Computed values

Task: estimate the DFT (r2SCAN) result for Sc on Si's site next to a vacancy of Si in 4H-SiC (P63mc) (on the quasi-cubic site of Si and the quasi-cubic site of Si, net spin 1 μB at charge 0 and 2 μB at charge -1) (remark: the same atoms are lower as another defect; the spin is unsure; may be a broken-symmetry spin state; this method missed its lab check).
Answer: transition level above valence band (0/-1) 0.81 eV and transition level below conduction band (0/-1) 1.80 eV

Task: estimate the r2SCAN+rVV10 result for Zr_Mo–H_ad complex in free-standing monolayer 2H-MoSe₂ (remark: the same atoms are lower as another defect; such values missed their lab check).
Answer: transition level above valence band (0/-1) 0.55 eV, transition level below conduction band (0/-1) 1.02 eV and transition level relative to the vacuum level (0/-1) -5.03 eV

Task: estimate the DD-RSH-CAM result for K(Mg) in normal spinel magnesium aluminium oxide (remark: the carriers may be the host's own; a charge may not be stable; the host's gap may be too wide; this method missed its lab check).
Answer: transition level above valence band (+2/+1) 1.88 eV, transition level below conduction band (+2/+1) 7.36 eV, transition level above valence band (+1/0) 2.47 eV and transition level below conduction band (+1/0) 6.76 eV

Q: What does G0W0@r2SCAN + r2SCAN relaxation energies give for Cd(Al) in Al₇BN₈ (Cm) (atomically ordered alloy, substitution at the 4b Wyckoff site, 4 neighbouring N atoms, average site–N distance 1.90 Å) (remark: the host's gap may be too narrow; not converged with the cell's size; not checked against measurements)?
A: The transition level above valence band (0/-1) is 1.19 eV.

Q: What does DD-r2SCAN give for Ni(Ga) in 3C-gallium monophosphide (μ_tot(q = 0) = 3 μB, μ_tot(q = -1) = 2 μB)?
A: The transition level above valence band (0/-1) is 0.48 eV and the transition level below conduction band (0/-1) is 1.87 eV.
As measured, GaP (F-43m) has a defect level above the valence band of 500 meV (for Ni, deep acceptor, Ni3+ (d7)) and a defect level below the conduction band of 0.82 eV (for Ni, acceptor, one of two levels).

Task: estimate the r2SCAN with HSE06 band edges + a hydrogenic model with r2SCAN's band mass result for Zn(In) in Al₃InAs₄ (P-43m) (ordered phase of the alloy) (remark: this method missed its lab check).
Answer: transition level above valence band (0/-1) 0.09 eV and transition level below conduction band (0/-1) 2.06 eV

Q: What does hybrid DFT (HSE06) give for vanadium (V, which isn't a vacancy) on Sb's site in orthorhombic Sb2Se3 (Pnma) (on the 4c site with 5 Se neighbours at a mean 2.84 Å) (remark: less sure for a partly filled d or f shell; this method missed its lab check)?
A: The transition level above valence band (+1/0) is 0.28 eV, the transition level below conduction band (+1/0) is 1.16 eV, the transition level above valence band (0/-1) is 0.68 eV and the transition level below conduction band (0/-1) is 0.76 eV.

Q: What does G0W0@r2SCAN + r2SCAN relaxation energies give for Asᵢ in Zn₄SeS₃ (P-43m) (ordered phase of the alloy) (remark: a lower state may be missing; the guest may have taken a host atom's site; an unsure finite-size correction; the host's gap may be too narrow; not converged with the cell's size; not checked against measurements)?
A: The transition level above valence band (+3/+1) is 0.80 eV.

Task: estimate the HISS result for the Fe(Ga)-Fᵢ complex in hexagonal gallium mononitride (total magnetization (μB): 3 for q = +1, 4 for q = 0, metastable minimum for q = +1) (remark: the same atoms are lower as another defect; the pair isn't bound at some charges; this method missed its lab check).
Answer: transition level above valence band (+1/0) 0.22 eV and transition level below conduction band (+1/0) 3.84 eV

Q: What does r2SCAN with HSE06 band edges give for F(P) in AlGa₃P₄ (P-43m) (ordered phase of the alloy)?
A: The transition level above valence band (+2/0) is 0.95 eV and the transition level below conduction band (+2/0) is 1.34 eV.

Task: estimate the DD-RSH-CAM result for Ir on Ti's site in Pb2ZrTiO6 (R3m) (remark: spin-orbit coupling matters here, and is left out; less sure for a partly filled d or f shell; a charge may not be stable).
Answer: transition level above valence band (+3/+2) 0.21 eV and transition level below conduction band (+3/+2) 4.20 eV

Q: What does DD-r2SCAN give for La(Al) in alpha-aluminum(III) oxide (μ_tot(q = +1) = 1 μB, μ_tot(q = 0) = 0 μB)?
A: The transition level above valence band (+1/0) is 1.74 eV and the transition level below conduction band (+1/0) is 8.40 eV.